Q: What does r²SCAN-D4/SMD//B3LYP-D4 give for Si–O bond cleavage by aqueous HF2⁻ in the low-k organosilicate cluster model Si(OSiH3)(CH3)2-OSiH3 (extra explicit waters: 3, etchant: 1 M, mechanism: associative) (remark: this method missed its lab check)?
A: The Gibbs energy of the reactant complex relative to the separated reactants (25 °C) is 29.3 kJ/mol, the Gibbs energy of the first transition state relative to the separated reactants (Si-F forms, 25 °C) is 75.5 kJ/mol, the Gibbs energy of the intermediate relative to the separated reactants (adduct, 25 °C) is 55.8 kJ/mol, the Gibbs energy of the second transition state relative to the separated reactants (Si-O breaks and H transfer, 25 °C) is 67.1 kJ/mol and the Gibbs energy of the product complex relative to the separated reactants (25 °C) is 28.9 kJ/mol.

Task: estimate the CCSD(T)//ωB97X-D3(BJ) result for the gas-phase electron-impact dissociative ionization Rh(O)H2 + e⁻ → O⁺ + RhH2 + 2e⁻ (remark: not checked against measurements; a large triples correction).
Answer: thermochemical threshold energy at 0 K 17.00 eV

Task: estimate the LAK on r²SCAN geometries result for an O atom (neighbours Ga at 1.91 Å (which has 4 O), Ga at 1.94 Å (5 O), In at 2.17 Å (4 O); 3.69 Å from the defect) at interstitial H (charge -1; as H on metal; nearest metals In at 1.8 Å, Zn at 2.1 Å, In at 2.8 Å, Ga at 3.1 Å and Zn at 3.3 Å) in a-InGaZnO4 model prepared by cooling at 270 K/ps (remark: such values missed their lab check; a learned potential made the glass; usually not the lowest form at this charge; includes a lasting rearrangement of the glass).
Answer: quadrupole coupling C_Q of ¹⁷O 5.21 MHz and field-gradient asymmetry η 0.50

Task: estimate the LDA on r²SCAN geometries result for the intrinsic-type stacking fault on the (111) plane of InSb (space group F-43m, #216) (εxx = εyy = +2%, with x and y in the plane) (remark: not checked against measurements).
Answer: fault energy 45.6 mJ/m²